formula & symmetry & case & theory & result \\
\hline
GdIr$_3$Pt$_2$ & #191 & - & PBEsol & D$_{calc}$ 18.02 g/cm3; ⟨d$_{NN}$⟩ 2.699 angstrom; lattice parameter a 5.248 angstrom; lattice constant c 4.342 angstrom; average of the 18 shortest interatomic distances from the Gd site 3.280 angstrom \\
Si4C3Ge & P-43m & -0.5% biaxial strain in the (001) plane & r2SCAN & D$_{calc}$ 3.651 g/cm3; ⟨d$_{NN}$⟩ 1.990 angstrom; distance from carbon to the closest atom in its first coordination shell 1.960 angstrom; longest C bond length in the first coordination shell 1.963 angstrom; (001) out-of-plane strain 0.338 % \\
HfAl7 & Fm-3m & - & r2SCAN & D$_{calc}$ 4.581 g/cm3; ⟨d$_{NN}$⟩ 2.866 angstrom; lattice parameter a 8.106 angstrom; average of the 12 shortest interatomic distances from the Al site 2.866 angstrom \\
Cu$_2$InGaS$_4$ & #82 & - & r2SCAN & D$_{calc}$ 4.594 g/cm3; ⟨d$_{NN}$⟩ 2.323 angstrom; lattice parameter a 5.416 angstrom; lattice constant c 10.84 angstrom; average of the 4 shortest interatomic distances from the S site 2.348 angstrom \\